Simulation summary

Calculations on ZnGa2SnP4 (I-4, no. 82) with HSE06 hybrid DFT yield a computed least direct gap of 1.89 eV.

With HSE06+D3, we obtain for GeTe2Se2S6O18F6 (P-1, no. 2) a computed least direct gap of 2.18 eV, a density of 3.23 g/cm³ and an energy above competing phases of 25 meV/atom.

With r2SCAN meta-GGA, we obtain for Sr2YBiO6 (P2_1/c, no. 14) a computed least direct gap of 2.92 eV.

With HSE06 hybrid DFT, we obtain for Zn2In2RhVO9 (C2/m, no. 12) a computed least direct gap of 1.22 eV, a density of 5.96 g/cm³ and an energy above competing phases of 101 meV/atom.

With HSEsol, we obtain for Li3TaZn2As4 (I-42m, no. 121) a computed least direct gap of 0.84 eV, a computed band gap with spin-orbit coupling of 0.69 eV, a density of 5.30 g/cm³ and an energy above competing phases of 212 meV/atom.

Calculations on Rb6PtGe2O2S6 (P2_1/c, no. 14) with HSE06 hybrid DFT yield a computed least direct gap of 3.33 eV and a computed band gap with spin-orbit coupling of 3.21 eV.

With HSE06 hybrid DFT, we obtain for Ge(BO3)Cl (P213) a computed least direct gap of 6.63 eV, a density of 2.22 g/cm³ and an energy above competing phases of 8 meV/atom.

Calculations on ScRh3O6 (R3, no. 146) with r2SCAN meta-GGA yield a computed least direct gap of 1.19 eV.

With HSE06 hybrid DFT, we obtain for Rh2GeO5 (P-1) a computed least direct gap of 2.57 eV, a computed band gap with spin-orbit coupling of 2.48 eV, a density of 6.76 g/cm³ and an energy above competing phases of 33 meV/atom.

With HSE06 hybrid DFT, we obtain for Cu2ZnTiSe4 (P-42m, no. 111) a computed least direct gap of 1.92 eV.

Calculations on β-HfB2O5 with HSE06 hybrid DFT yield a computed least direct gap of 6.41 eV and a computed band gap with spin-orbit coupling of 6.27 eV.

With HSE06 hybrid DFT, we obtain for Rb2Y2Al2OS6 (P-31m, no. 162) a computed least direct gap of 3.51 eV.